{"formula": "MoHgInF₆", "sg": "No. 149", "case": "on the lattice of MoZnInF6", "xc": "r2SCAN meta-GGA", "remark": "without LO-TO splitting", "ω_max(Γ) [1/cm]": 474}
{"formula": "PbSnSSe", "sg": "P2/m", "case": "+1.6% biaxial strain in the (010) plane", "xc": "DFT (PBEsol)", "calculated bandgap [eV]": 0.00}